| compound | space group | case | functional | IP [eV] |
|---|---|---|---|---|
| KNaPH | P3m1 | (11-20) surface, 14.9 Å film | HISS | 3.34 |